DFT results

r2SCAN+SOC run on SnIrNb6 (Pm-3) finished: formation energy = -0.32 eV/atom
PBEsol run on W2InKO8 (P-3m1) finished: formation energy = -2.08 eV/atom